{"compound": "bare a-InGaZnO4", "system": "C atom (bonded to 3 H and Zn) of intact adsorbed ZnMe2, adsorption density 0.86 nm⁻²", "method": "PBEsol ΔSCF on r²SCAN+rVV10 geometries", "remark": "not checked against measurements; one small patch, and a learned potential made the glass; at best metastable, as a reacted form is lower", "core-level C 1s binding-energy shift (relative to C bonded to 3 H and Zn in gaseous ZnMe2) [eV]": -0.49}
{"compound": "amorphous SiO2 with an OH coverage of 4.1 nm⁻²", "system": "etch step (*O)2SiF2 + HF(g) → (*O)SiF3 + *OH (HF breaking the Si-O back bond; once the site has reacted with 1 HF), starting geometry around one Si atom: Si-F bonds of 1.57 and 1.58 Å, Si-O bonds of 1.59 and 1.61 Å, in a cell of 1.45 nm²", "method": "transition-state theory on HSE06-D3(BJ)//r²SCAN+rVV10", "remark": "r2SCAN+rVV10 missed its lab check on barriers; one patch of a glass that a learned potential made; one site of one small amorphous model; the surface is metastable, as it has a lower form", "log10 of the pseudo-first-order rate constant in s⁻¹ per free site, from the gas at 1 Torr and 25 °C": -11.0, "log10 of the pseudo-first-order rate constant in s⁻¹ per free site, from the gas at 1 Torr and 250 °C": -5.2, "log10 of the pseudo-first-order rate constant in s⁻¹ per free site, from the gas at 1 Torr and 600 °C": -2.1, "log10 of the unimolecular rate constant in s⁻¹ at 25 °C, adsorbed state to transition state": -10.4, "log10 of the unimolecular rate constant in s⁻¹ at 250 °C, adsorbed state to transition state": -0.7, "log10 of the unimolecular rate constant in s⁻¹ at 600 °C, adsorbed state to transition state": 4.5}